## amorphous Si3N4 with 4.3 NH2 and 4.3 NH per nm², reaction MeSH → SMe* + H* (by S-H scission, opening one of the surface's Si-N bonds; MeSH = methanethiol), 1.16 nm² cell, gas at 10 Pa
transition-state theory on HSE06-D3(BJ)//r2SCAN+rVV10 results
remark: r2SCAN+rVV10 missed its lab check on sticking probabilities; its edge-sharing tetrahedra may be unusually reactive; one patch of a glass that a learned potential made; the product can fall back, so it assumes a further step that takes 1 s; the slab has a lower form; with estimated vibrations
log10 of the site-normalized net reaction rate in s⁻¹ at 150 °C, with competing channels neglected: -5.9
log10 of the site-normalized net reaction rate in s⁻¹ at 250 °C, with competing channels neglected: -7.1
log10 of the site-normalized net reaction rate in s⁻¹ at 350 °C, with competing channels neglected: -7.9
log10 of the site-normalized net reaction rate in s⁻¹ at 450 °C, with competing channels neglected: -8.5

## clean Mo(110), reaction Mo(NtBu)2(NMe2)2 → Mo(NtBu)2(NMe2)* + NMe2* (Mo(NtBu)2(NMe2)2 = bis(tert-butylimido)bis(dimethylamido)molybdenum) at a full inhibitor layer of butanethiol (bound by BuSH → C4H9S* + ½ H2; 5.9 per nm²), 1.54 nm² slab cell, gas phase at 10 Pa
transition-state theory on optB88-vdW//r2SCAN+rVV10 results
remark: not checked against measurements; a surface atom is drawn up, over an unknown barrier; from a constrained structure, not a true saddle; its electronic state is in doubt; the final products' energy is unknown; the top may be a constrained point on the way into the layer; with estimated vibrations
log10 of the site-normalized net reaction rate in s⁻¹ at 150 °C, with competing channels neglected: -87.6
log10 of the site-normalized net reaction rate in s⁻¹ at 250 °C, with competing channels neglected: -72.1
log10 of the site-normalized net reaction rate in s⁻¹ at 350 °C, with competing channels neglected: -61.5

## amorphous SiO2 surface with an OH density of 4.1 nm⁻², reaction O-[C3H9Si]* + AlMe3 → O-AlMe2* + [C3H9Si]Me (AlMe3 = trimethylaluminium) at a full inhibitor layer of (dimethylamino)trimethylsilane (bound by SiMe3(NMe2) + H* → SiC3H9* + C2H7N; 2.8 per nm²), less one molecule per cell,, 1.45 nm² slab cell, gas phase at 10 Pa
transition-state theory on HSE06-D3(BJ)//r2SCAN+rVV10 results
remark: not checked against measurements; one patch of a glass that a learned potential made; the slab has a lower form; with estimated vibrations
log10 of the site-normalized net reaction rate in s⁻¹ at 150 °C, with competing channels neglected: -17.8
log10 of the site-normalized net reaction rate in s⁻¹ at 250 °C, with competing channels neglected: -14.8
log10 of the site-normalized net reaction rate in s⁻¹ at 350 °C, with competing channels neglected: -12.7

## clean W(110), reaction OctSH → C8H17S* + H* (by S-H scission; OctSH = 1-octanethiol), 1.48 nm² slab cell, gas phase at 10 Pa
transition-state theory on r2SCAN+rVV10 results
remark: this method missed its lab check on sticking probabilities; crowded by its periodic images
log10 of the site-normalized net reaction rate in s⁻¹ at 150 °C, with competing channels neglected: 4.3
log10 of the site-normalized net reaction rate in s⁻¹ at 250 °C, with competing channels neglected: 4.3
log10 of the site-normalized net reaction rate in s⁻¹ at 350 °C, with competing channels neglected: 4.2
log10 of the site-normalized net reaction rate in s⁻¹ at 450 °C, with competing channels neglected: 4.2

## clean Ru(0001), reaction HfCp2Me2 → C12H15Hf* + H* (by C-H scission; HfCp2Me2 = bis(cyclopentadienyl)dimethylhafnium) at a full inhibitor layer of pyridine (bound by pyridine → pyridine*; 2.5 per nm²), 1.57 nm² slab cell, gas phase at 10 Pa
transition-state theory on r2SCAN+rVV10 results
remark: not checked against measurements; assumes that the H is carried off; the inhibitors move aside, over an unknown barrier; with estimated vibrations
log10 of the site-normalized net reaction rate in s⁻¹ at 150 °C, with competing channels neglected: -11.3
log10 of the site-normalized net reaction rate in s⁻¹ at 250 °C, with competing channels neglected: -9.8
log10 of the site-normalized net reaction rate in s⁻¹ at 350 °C, with competing channels neglected: -8.8

## clean Pt(111), reaction Hf(NMe2)4 → C8H23HfN4* + H* (by C-H scission; Hf(NMe2)4 = tetrakis(dimethylamido)hafnium) at a full inhibitor layer of ethanol (bound by EtOH → C2H5O* + ½ H2; 4.2 per nm²), 1.67 nm² slab cell, gas phase at 10 Pa
transition-state theory on r2SCAN+rVV10 results
remark: not checked against measurements; assumes that the H is carried off; from a constrained structure, not a true saddle; the reference layer relaxed to a lower form; with estimated vibrations
log10 of the site-normalized net reaction rate in s⁻¹ at 150 °C, with competing channels neglected: 4.1
log10 of the site-normalized net reaction rate in s⁻¹ at 250 °C, with competing channels neglected: 3.3
log10 of the site-normalized net reaction rate in s⁻¹ at 350 °C, with competing channels neglected: 1.8

## clean Cu(111), reaction [C4H9O3P]H* + RuO4 → [C4H9O3P]RuO3(OH)* at a full inhibitor layer of butylphosphonic acid (bound by BuPO3H2 → PC4H10O3* + ½ H2; 5.4 per nm²), less one molecule per cell,, 1.48 nm² slab cell, gas phase at 10 Pa
transition-state theory on rev-vdW-DF2//r2SCAN+rVV10 results
remark: not checked against measurements; from a constrained structure, not a true saddle; its electronic state is in doubt; the adsorbed precursor is ionized, so this holds only at about one per cell; the rate leaves out the wait in a deeper state, so may be far too fast; the reference layer relaxed to a lower form; the top may be a constrained point on the way into the layer; with estimated vibrations
log10 of the site-normalized net reaction rate in s⁻¹ at 150 °C, with competing channels neglected: -3.5
log10 of the site-normalized net reaction rate in s⁻¹ at 250 °C, with competing channels neglected: -3.1
log10 of the site-normalized net reaction rate in s⁻¹ at 350 °C, with competing channels neglected: -4.3

## amorphous Ta2O5 (4.7 OH per nm²) that has undergone O-H* + MoO2Cl2 → O-MoO2Cl* + HCl, reaction MoO2Cl* + H2 → MoHOCl(OH)*, 1.27 nm² slab cell, gas phase at 10 Pa
transition-state theory on HSE06-D3(BJ)//r2SCAN+rVV10 results
remark: not checked against measurements; one patch of a glass that a learned potential made; the adsorbed and transition states count from slightly different forms of the surface; the precursor's own reaction is doubtful; the product can fall back, so it assumes a further step that takes 1 s; the reference surface relaxed to a lower form; the slab has a lower form; with estimated vibrations
log10 of the site-normalized net reaction rate in s⁻¹ at 150 °C, with competing channels neglected: -15.2
log10 of the site-normalized net reaction rate in s⁻¹ at 250 °C, with competing channels neglected: -13.7
log10 of the site-normalized net reaction rate in s⁻¹ at 350 °C, with competing channels neglected: -13.3
log10 of the site-normalized net reaction rate in s⁻¹ at 450 °C, with competing channels neglected: -13.1

## bare WC(0001), ending in W, reaction MoCl5 → MoCl4* + Cl* at a full inhibitor layer of aniline (bound by aniline → C6H6N* + ½ H2; 3.4 per nm²), less one molecule per cell,, 0.88 nm² slab cell, gas phase at 10 Pa
transition-state theory on rev-vdW-DF2//r2SCAN+rVV10 results
remark: not checked against measurements; from a constrained structure, not a true saddle; the product can fall back, so it assumes a further step that takes 1 s; the true top may be higher; with estimated vibrations
log10 of the site-normalized net reaction rate in s⁻¹ at 250 °C, with competing channels neglected: -3.3
log10 of the site-normalized net reaction rate in s⁻¹ at 400 °C, with competing channels neglected: -2.5
log10 of the site-normalized net reaction rate in s⁻¹ at 550 °C, with competing channels neglected: -2.1

## amorphous HfO2 surface with an OH density of 6.7 nm⁻², reaction O-H* + HfCp2Me2 → O-Hf(C5H5)Me2* + CpH (HfCp2Me2 = bis(cyclopentadienyl)dimethylhafnium) at a full inhibitor layer of acetic acid (bound by AcOH + OH* → C2H3O2* + H2O; 6.7 per nm²), less one molecule per cell,, 1.19 nm² slab cell, gas phase at 10 Pa
transition-state theory on optB88-vdW//r2SCAN+rVV10 results
remark: not checked against measurements; a surface atom is drawn up, over an unknown barrier; from a constrained structure, not a true saddle; one patch of a glass that a learned potential made; with estimated vibrations
log10 of the site-normalized net reaction rate in s⁻¹ at 150 °C, with competing channels neglected: -21.4
log10 of the site-normalized net reaction rate in s⁻¹ at 250 °C, with competing channels neglected: -17.8
log10 of the site-normalized net reaction rate in s⁻¹ at 350 °C, with competing channels neglected: -15.4

## F-terminated TiN(111) (a full F monolayer on the sites of the next N layer), reaction F* + BuSH → SBu* + HF (BuSH = butanethiol), 0.93 nm² slab cell, gas phase at 10 Pa
transition-state theory on rev-vdW-DF2//r2SCAN+rVV10 results
remark: this method missed its lab check on sticking probabilities
log10 of the site-normalized net reaction rate in s⁻¹ at 150 °C, with competing channels neglected: -17.4
log10 of the site-normalized net reaction rate in s⁻¹ at 250 °C, with competing channels neglected: -14.4
log10 of the site-normalized net reaction rate in s⁻¹ at 350 °C, with competing channels neglected: -12.3
log10 of the site-normalized net reaction rate in s⁻¹ at 450 °C, with competing channels neglected: -10.8

## amorphous Al2O3 surface with an OH density of 7.2 nm⁻², reaction [C5H9O2]* + MoCl5 → Cl* + [C5H9O2]MoCl4 at a full inhibitor layer of pivalic acid (bound by tBuCOOH + OH* → C5H9O2* + H2O; 3.6 per nm²), less one molecule per cell,, 1.11 nm² slab cell, gas phase at 10 Pa
transition-state theory on optB88-vdW//r2SCAN+rVV10 results
remark: not checked against measurements; from a constrained structure, not a true saddle; one patch of a glass that a learned potential made; the slab has a lower form; with estimated vibrations
log10 of the site-normalized net reaction rate in s⁻¹ at 250 °C, with competing channels neglected: -4.1
log10 of the site-normalized net reaction rate in s⁻¹ at 400 °C, with competing channels neglected: -3.7
log10 of the site-normalized net reaction rate in s⁻¹ at 550 °C, with competing channels neglected: -3.5

## model native oxide of Mo: a-MoO3, 4.1 OH nm⁻², reaction MoOCl4 → MoOCl3* + Cl*, 1.46 nm² slab cell, gas phase at 10 Pa
transition-state theory on HSE06-D3(BJ)//r2SCAN+rVV10 results
remark: r2SCAN+rVV10 missed its lab check on sticking probabilities; from a constrained structure, not a true saddle; one patch of a glass that a learned potential made; the product can fall back, so it assumes a further step that takes 1 s; with estimated vibrations
log10 of the site-normalized net reaction rate in s⁻¹ at 150 °C, with competing channels neglected: -3.6
log10 of the site-normalized net reaction rate in s⁻¹ at 250 °C, with competing channels neglected: -5.6
log10 of the site-normalized net reaction rate in s⁻¹ at 350 °C, with competing channels neglected: -6.9
log10 of the site-normalized net reaction rate in s⁻¹ at 450 °C, with competing channels neglected: -7.8

## hydroxylated monoclinic ZrO2(-111), with 4.5 bridging OH per nm², reaction O-H* + Ru(tmm)(CO)3 → O-Ru(CO)3(tmm·H)* (Ru(tmm)(CO)3 = tricarbonyl(trimethylenemethane)ruthenium) at a full inhibitor layer of butanal (bound by butanal + H* → C4H9O*; 3.0 per nm²), 1.33 nm² cell, gas at 10 Pa
transition-state theory on HSE06-D3(BJ)//r2SCAN+rVV10 results
remark: not checked against measurements; from a constrained structure, not a true saddle; the product can fall back, so it assumes a further step that takes 1 s; the true top may be higher; with estimated vibrations
log10 of the site-normalized net reaction rate in s⁻¹ at 150 °C, with competing channels neglected: -25.3
log10 of the site-normalized net reaction rate in s⁻¹ at 250 °C, with competing channels neglected: -23.1
log10 of the site-normalized net reaction rate in s⁻¹ at 350 °C, with competing channels neglected: -21.5

## clean C54-TiSi2(001), reaction C3H9Si* + H2 → C3H10Si + H* at a full inhibitor layer of (dimethylamino)trimethylsilane (bound by SiMe3(NMe2) → SiC3H9* + C2H6N*; 1.3 per nm²), 1.57 nm² slab cell, gas phase at 10 Pa
transition-state theory on optB88-vdW//r2SCAN+rVV10 results
remark: r2SCAN+rVV10 missed its lab check on layers' densities and losses; a higher saddle may lie on the way; the slab has a lower form
log10 of the site-normalized net reaction rate in s⁻¹ at 150 °C, with competing channels neglected: -1.5
log10 of the site-normalized net reaction rate in s⁻¹ at 250 °C, with competing channels neglected: -0.7
log10 of the site-normalized net reaction rate in s⁻¹ at 350 °C, with competing channels neglected: -0.2
log10 of the site-normalized net reaction rate in s⁻¹ at 450 °C, with competing channels neglected: 0.1